First-principles data

A Ga atom (bonded to 4 O; 3.80 Å from the defect) at an O vacancy (charge 0; the missing O was bonded to 3 Ga; nearest metals Ga at 1.5 Å, Ga at 1.6 Å, Ga at 2.6 Å, Ga at 3.5 Å and Zn at 3.5 Å) in amorphous In-Ga-Zn-O (In:Ga:Zn = 1:4:1) was studied in r2SCAN meta-GGA (remark: not checked against measurements; a learned potential made the glass; with the core hole its sign may differ), where its initial-state Ga 1s core-level shift (CLS) from the mean Ga binding energy in the defect-free film equals 0.08 eV and its ΔE$_{B}$(Ga 1s, initial state) with respect to the same site in the defect-free cell equals 0.01 eV.

A Ga atom (bonded to 4 O; 1.92 Å from the defect) at an O vacancy (charge +2; the missing O was bonded to 3 Ga; nearest metals Ga at 1.9 Å, Ga at 2.4 Å, Ga at 2.7 Å, Ga at 3.0 Å and Ga at 3.2 Å) in a-Ga$_{2}$O$_{3}$ was studied in r2SCAN meta-GGA (remark: not checked against measurements; a learned potential made the glass; without the cell's charged background, about 0.2 eV higher per unit of positive charge; with the core hole its sign may differ), where its initial-state Ga 1s core-level shift (CLS) from the mean Ga binding energy in the defect-free film equals 0.67 eV and its ΔE$_{B}$(Ga 1s, initial state) with respect to the same site in the defect-free cell equals 0.53 eV.

Within r2SCAN meta-GGA, a Ga atom (with a share of the trapped electrons; neighbours O at 1.89, 1.91 and 1.95 Å; nearest metal Ga at 2.47 Å; 4.14 Å from the defect) at interstitial H (charge -1; as a hydroxyl; nearest metals Ga at 2.5 Å, Ga at 2.7 Å, Ga at 3.1 Å, Ga at 3.3 Å and Ga at 3.3 Å) in amorphous Ga-Zn mixed oxide with a molar Ga-to-Zn ratio of 2:1 (remark: not checked against measurements; a learned potential made the glass; metals trap two of the electrons; includes a lasting rearrangement of the glass; without the cell's charged background, about 0.2 eV higher per unit of positive charge; with the core hole its sign may differ) is found to have an initial-state Ga 1s core-level shift (CLS) from the mean Ga binding energy in the defect-free film of 0.33 eV and a ΔE$_{B}$(Ga 1s, initial state) with respect to the same site in the defect-free cell of 0.08 eV.

Within r2SCAN meta-GGA, a Ga atom (bonded to 4 O; 3.62 Å from the defect) at an O vacancy holding one H (charge -1; as H on metal; the missing O was bonded to 1 Ga and 3 Zn; nearest metals Zn at 1.7 Å, Zn at 1.9 Å, Ga at 2.2 Å, Zn at 2.6 Å and Ga at 3.2 Å) in amorphous Ga-Zn mixed oxide with a molar Ga-to-Zn ratio of 1:1 (remark: not checked against measurements; a learned potential made the glass; metals trap two of the electrons; without the cell's charged background, about 0.2 eV higher per unit of positive charge; with the core hole its sign may differ) is found to have an initial-state Ga 1s core-level shift (CLS) from the mean Ga binding energy in the defect-free film of 0.09 eV and a ΔE$_{B}$(Ga 1s, initial state) with respect to the same site in the defect-free cell of -0.19 eV.

Within r2SCAN meta-GGA, a Ga atom (bonded to 6 O; 3.69 Å from the defect) at interstitial H (charge -1; as a hydroxyl; nearest metals Ga at 2.4 Å, Ga at 2.5 Å, Ga at 2.6 Å, Ga at 3.1 Å and Ga at 3.2 Å) in amorphous Ga-Zn mixed oxide with a molar Ga-to-Zn ratio of 5:1 (remark: not checked against measurements; a learned potential made the glass; metals trap two of the electrons; includes a lasting rearrangement of the glass; without the cell's charged background, about 0.2 eV higher per unit of positive charge; with the core hole its sign may differ) is found to have an initial-state Ga 1s core-level shift (CLS) from the mean Ga binding energy in the defect-free film of 0.10 eV and a ΔE$_{B}$(Ga 1s, initial state) with respect to the same site in the defect-free cell of 0.22 eV.

A Ga atom (bonded to 4 O; to 5 O without the defect; 2.84 Å from the defect) at an O vacancy holding one H (charge +1; as H on metal; the missing O was bonded to 1 In and 2 Ga; nearest metals Ga at 1.8 Å, In at 1.9 Å, Ga at 2.8 Å, Ga at 3.3 Å and Ga at 3.4 Å) in amorphous In-Ga-Zn-O (In:Ga:Zn = 2:3:1) was studied in r2SCAN meta-GGA (remark: not checked against measurements; a learned potential made the glass; without the cell's charged background, about 0.2 eV higher per unit of positive charge; with the core hole its sign may differ), where its initial-state Ga 1s core-level shift (CLS) from the mean Ga binding energy in the defect-free film equals 0.40 eV and its ΔE$_{B}$(Ga 1s, initial state) with respect to the same site in the defect-free cell equals 0.13 eV.

Within r2SCAN meta-GGA, a Ga atom (bonded to 4 O; 2.88 Å from the defect) at interstitial H (charge -1; as H on metal; nearest metals Ga at 1.6 Å, In at 1.9 Å, Ga at 2.9 Å, Ga at 3.3 Å and In at 3.6 Å) in amorphous In-Ga oxide (In:Ga = 1:2) (remark: not checked against measurements; a learned potential made the glass; usually not the lowest form at this charge; without the cell's charged background, about 0.2 eV higher per unit of positive charge; with the core hole its sign may differ) is found to have an initial-state Ga 1s core-level shift (CLS) from the mean Ga binding energy in the defect-free film of -0.21 eV and a ΔE$_{B}$(Ga 1s, initial state) with respect to the same site in the defect-free cell of 0.06 eV.

Within r2SCAN meta-GGA, a Ga atom (bonded to 5 O; 2.80 Å from the defect) at interstitial H (charge -1; as H on metal; nearest metals Ga at 1.5 Å, Ga at 2.7 Å, Ga at 2.8 Å, Ga at 2.9 Å and Ga at 3.1 Å) in amorphous In-Ga oxide (In:Ga = 1:5) (remark: not checked against measurements; a learned potential made the glass; usually not the lowest form at this charge; without the cell's charged background, about 0.2 eV higher per unit of positive charge; with the core hole its sign may differ) is found to have an initial-state Ga 1s core-level shift (CLS) from the mean Ga binding energy in the defect-free film of -0.15 eV and a ΔE$_{B}$(Ga 1s, initial state) with respect to the same site in the defect-free cell of -0.24 eV.

A Ga atom (bonded to 6 O; 3.89 Å from the defect) at interstitial H (charge +1; as a hydroxyl; nearest metals Zn at 2.3 Å, In at 2.6 Å, Ga at 2.8 Å, Zn at 2.9 Å and Ga at 2.9 Å) in amorphous In-Ga-Zn-O (In:Ga:Zn = 1:3:2) was studied in r2SCAN meta-GGA (remark: not checked against measurements; a learned potential made the glass; includes a lasting rearrangement of the glass; without the cell's charged background, about 0.2 eV higher per unit of positive charge; with the core hole its sign may differ), where its initial-state Ga 1s core-level shift (CLS) from the mean Ga binding energy in the defect-free film equals -0.48 eV and its ΔE$_{B}$(Ga 1s, initial state) with respect to the same site in the defect-free cell equals -0.04 eV.

Within r2SCAN meta-GGA, a Ga atom (bonded to 4 O and 1 H; to 5 O without the defect; 2.08 Å from the defect) at an O vacancy with one H 3.0 Å away (charge +1; as H on metal; the missing O was bonded to 2 In and 2 Ga; the metals nearest to the vacant site are In at 2.2 Å, Ga at 2.4 Å, Ga at 2.4 Å, In at 2.8 Å and Ga at 3.4 Å) in amorphous In-Ga mixed oxide with a molar In-to-Ga ratio of 1:1 (remark: not checked against measurements; a learned potential made the glass; without the cell's charged background, about 0.2 eV higher per unit of positive charge; with the core hole its sign may differ) is found to have an initial-state Ga 1s core-level shift (CLS) from the mean Ga binding energy in the defect-free film of 0.29 eV and a ΔE$_{B}$(Ga 1s, initial state) with respect to the same site in the defect-free cell of -0.02 eV.